r²SCAN+rVV10 run on HfNbSCl7 (space group C2) finished: E_f = -1.76 eV atom⁻¹
r²SCAN run on Ba₄O₁₂V₃Zr (space group No. 99) finished: E_f = -3.11 eV atom⁻¹
r²SCAN run on Ca₃GdSbTe₃ (space group No. 221) finished: E_f = -1.63 eV atom⁻¹
r²SCAN+rVV10 run on LaTiO3(OH) (space group Aem2) finished: E_f = -3.03 eV atom⁻¹
r²SCAN+rVV10 run on AlRb₃Sb₂ (space group No. 72) finished: E_f = -0.55 eV atom⁻¹
r²SCAN+U run on CoRuO4 (space group Cmmm) finished: E_f = -1.16 eV atom⁻¹
vdW-DF-cx run on Bi₅Br₇ (space group No. 8) finished: E_f = -0.52 eV atom⁻¹
r²SCAN run on Cs₂F₁₃Rh₂ (space group No. 2) finished: E_f = -1.93 eV atom⁻¹
r²SCAN run on Ac₃Pt₅Si (space group No. 189) finished: E_f = -1.18 eV atom⁻¹
r²SCAN run on LiAlSi4O10 (space group P2) finished: E_f = -3.02 eV atom⁻¹ [measured: LiAlSi4O10 (petalite): formation enthalpy = -4886.5 kJ/mol (298.15 K)]
GGA-PBE run on tin(II) selenide (space group No. 164), no spin finished: E_f = -0.39 eV atom⁻¹ [measured: SnSe (Pnma): formation enthalpy = -88.7 kJ/mol (298.15 K)]
HSE run on AuLi₂P (space group No. 62) finished: E_f = -0.65 eV atom⁻¹